First-principles data

Compound & System & Method & Shortest Pd-Pd distance within the cluster [Å] & Shortest distance to a surface Se atom [Å] & Net Bader charge on the cluster [e] & Net Hirshfeld spin moment on the cluster [μB] & Adhesion energy against the free cluster frozen in this shape (positive if bound) [eV] \\
\hline
cluster of 5 palladium atoms on an octahedrally coordinated (1T) PtSe$_2$ monolayer & most stable isomer lying flat on the surface & r2SCAN+rVV10 & 2.76 & 2.42 & 0.25 & 0.0 & 7.87 \\